Simulation summary

| compound | space group | theory | remark | result |
|---|---|---|---|---|
| Ho6Co2Al | Immm | r2SCAN | 4f levels left out | calculated electronic band gap 0.00 eV |
| CoRuZnGe | F4̄3m | r2SCAN | - | bulk elastic modulus 185 GPa |
| NaPu₄Br₁₀ | I4/m | r2SCAN+U | - | Pu–Br nearest-neighbor distance 3.12 angstrom; Na–Br nearest-neighbor distance 3.18 angstrom |
| Ca₂MnF₆ | P4₂/mnm | r2SCAN+U | - | magnetic moment per atom 0.56 μ_B/atom |
| Ba₂CaPt₂ | P4/mbm | r2SCAN | - | bare intraband plasma frequency ħω_p 1.72 eV; minimum unscreened plasma energy over polarizations 1.33 eV; lowest bulk plasmon energy 7.29 eV; percentage of solar radiation absorbed by an opaque slab 57 %; visible light transmission (VLT) through a 10 nm film 40 %; hyperbolic window width 0.00 eV |
| RbLi₆NpO₆ | R3̄m | r2SCAN+U | - | atomic volume 11.1 Å³/atom |
| Mn4AuS8 | F-43m | r2SCAN | - | modulus of rigidity (G) 25.6 GPa; modulus of elasticity 67.9 GPa; Poisson ratio 0.33; calculated density 4.54 g cm⁻³; hydrostatic bulk modulus 66.0 GPa; universal anisotropic index 0.63 |
| Cs₄SrMg₃F₁₂ | R3̄m | r2SCAN | - | energy separation ΔE to the next valence band 0.04 eV |